Calculated properties

Formula, Symmetry, System, Functional, Result
ZnTe, F-43m, Te on Zn's site, r2SCAN+rVV10 with HSE06 band edges, unpaired electrons (charge +2) 0.00; unpaired electrons (charge +1) 1; unpaired electrons (charge 0) 0.00; unpaired electrons (charge -1) 1; unpaired electrons (charge -2) 0.00
Ba4Nb2O9, P63/m, "La on Ba's site, site 2b at 0 0 0", r2SCAN with HSE06 band edges, unpaired electrons (charge +1) 0.00; unpaired electrons (charge 0) 1; unpaired electrons (charge -3) 0.00